melilite-type Ca2ZnSi2O7 by DFT-r2SCAN → square of the largest thickness-shear coupling factor k 0.7 %, thin-film piezo coefficient e31f (max.) 0.20 C/m2, energy-harvesting figure of merit FOM_max 0.4 GPa
ordered HfSe1.5S1.5 (space group Pm) by r²SCAN+rVV10 and r²SCAN → square of the largest thickness-shear coupling factor k 0.2 %, thin-film piezo coefficient e31f (max.) 0.08 C/m2, energy-harvesting figure of merit FOM_max 0.05 GPa
Zn4B6O12Se (space group I-43m) by DFT-r2SCAN → square of the largest thickness-shear coupling factor k 0.0 %, thin-film piezo coefficient e31f (max.) 0.05 C/m2, energy-harvesting figure of merit FOM_max 0 GPa
MgGaAlO4 (space group P4122) by DFT-r2SCAN → square of the largest thickness-shear coupling factor k 0.0 %, thin-film piezo coefficient e31f (max.) 0.00 C/m2, energy-harvesting figure of merit FOM_max 0 GPa
CuAu-type In0.5Ga0.5As by r²SCAN+rVV10 and r²SCAN → square of the largest thickness-shear coupling factor k 0.4 %, thin-film piezo coefficient e31f (max.) 0.18 C/m2, energy-harvesting figure of merit FOM_max 0.2 GPa
ordered YAgSe0.5S1.5 (space group Cm) by DFT-r2SCAN → square of the largest thickness-shear coupling factor k 0.5 %, thin-film piezo coefficient e31f (max.) 0.33 C/m2, energy-harvesting figure of merit FOM_max 0.75 GPa
Mg2MnVO6 (space group P1) by r²SCAN+U and HSE06 → square of the largest thickness-shear coupling factor k 16.0 %, thin-film piezo coefficient e31f (max.) 1.58 C/m2, energy-harvesting figure of merit FOM_max 10.9 GPa
CuAlBr4 (space group P-42c) by r²SCAN+rVV10 and r²SCAN → square of the largest thickness-shear coupling factor k 1.7 %, thin-film piezo coefficient e31f (max.) 0.10 C/m2, energy-harvesting figure of merit FOM_max 0.22 GPa
ordered HgSn0.5Si0.5P2 (space group I-4) by DFT-r2SCAN → square of the largest thickness-shear coupling factor k 0.8 %, thin-film piezo coefficient e31f (max.) 0.29 C/m2, energy-harvesting figure of merit FOM_max 0.5 GPa
ordered Mg0.2Cd0.8Se (space group I-4) by r²SCAN+rVV10 and r²SCAN → square of the largest thickness-shear coupling factor k 2.8 %, thin-film piezo coefficient e31f (max.) 0.25 C/m2, energy-harvesting figure of merit FOM_max 0.8 GPa
BiMgO2F (space group P4mm) by DFT-r2SCAN → square of the largest thickness-shear coupling factor k 18.7 %, thin-film piezo coefficient e31f (max.) 0.76 C/m2, energy-harvesting figure of merit FOM_max 7.6 GPa
CaB3O5(OH) (space group Pna21) by DFT-r2SCAN → square of the largest thickness-shear coupling factor k 2.5 %, thin-film piezo coefficient e31f (max.) 0.28 C/m2, energy-harvesting figure of merit FOM_max 1.3 GPa
AgCu3In4Te8 (space group P1) by r²SCAN+rVV10 and r²SCAN → square of the largest thickness-shear coupling factor k 0.1 %, thin-film piezo coefficient e31f (max.) 0.05 C/m2, energy-harvesting figure of merit FOM_max 0.02 GPa
ordered Ge0.5Si0.5 (space group P-6m2) by DFT-r2SCAN → square of the largest thickness-shear coupling factor k 0.1 %, thin-film piezo coefficient e31f (max.) 0.08 C/m2, energy-harvesting figure of merit FOM_max 0.06 GPa
RbLiCrO4 (space group P31c) by DFT-r2SCAN → square of the largest thickness-shear coupling factor k 4.2 %, thin-film piezo coefficient e31f (max.) 0.24 C/m2, energy-harvesting figure of merit FOM_max 1.2 GPa
Hf2Pd2AlSb (space group I-42d) by DFT-r2SCAN → square of the largest thickness-shear coupling factor k 0.7 %, thin-film piezo coefficient e31f (max.) 0.32 C/m2, energy-harvesting figure of merit FOM_max 0.51 GPa
Hf2Pt2AlSb (space group I-42d) by DFT-r2SCAN → square of the largest thickness-shear coupling factor k 0.4 %, thin-film piezo coefficient e31f (max.) 0.23 C/m2, energy-harvesting figure of merit FOM_max 0.32 GPa
TbBS3 (space group Pna21) by DFT-r2SCAN → square of the largest thickness-shear coupling factor k 2.0 %, thin-film piezo coefficient e31f (max.) 0.25 C/m2, energy-harvesting figure of merit FOM_max 0.57 GPa
Ag3TaSe4 (space group P-43m) by r²SCAN+rVV10 and r²SCAN → square of the largest thickness-shear coupling factor k 1.3 %, thin-film piezo coefficient e31f (max.) 0.10 C/m2, energy-harvesting figure of merit FOM_max 0.2 GPa
Sb2O2(SO4) (space group P21212) by r²SCAN+rVV10 and r²SCAN → square of the largest thickness-shear coupling factor k 2.6 %, thin-film piezo coefficient e31f (max.) 0.27 C/m2, energy-harvesting figure of merit FOM_max 1.3 GPa
BaSrMgP2 (space group Cmc21) by r²SCAN+rVV10 and r²SCAN → square of the largest thickness-shear coupling factor k 6.6 %, thin-film piezo coefficient e31f (max.) 0.56 C/m2, energy-harvesting figure of merit FOM_max 2.4 GPa
Ca2VO4 (space group I-42d) by r²SCAN+U and HSE06 → square of the largest thickness-shear coupling factor k 1.3 %, thin-film piezo coefficient e31f (max.) 0.42 C/m2, energy-harvesting figure of merit FOM_max 2.2 GPa
SrGe2P2 (space group P42mc) by DFT-r2SCAN → square of the largest thickness-shear coupling factor k 0.4 %, thin-film piezo coefficient e31f (max.) 0.18 C/m2, energy-harvesting figure of merit FOM_max 0.18 GPa
BaCaZnBi2 (space group Cmc21) by r²SCAN+rVV10 and r²SCAN → square of the largest thickness-shear coupling factor k 5.9 %, thin-film piezo coefficient e31f (max.) 0.72 C/m2, energy-harvesting figure of merit FOM_max 2.5 GPa